First-principles data

compound & symmetry & system & theory & result \\
\hline
cubic Hf3N4 & I-43d & (321) surface & r2SCAN & surface energy 2.1 J/m2 \\
Sn4SbTe3 & I4/mmm & - & r²SCAN+rVV10 & magnetic moment 0.0 μB/atom \\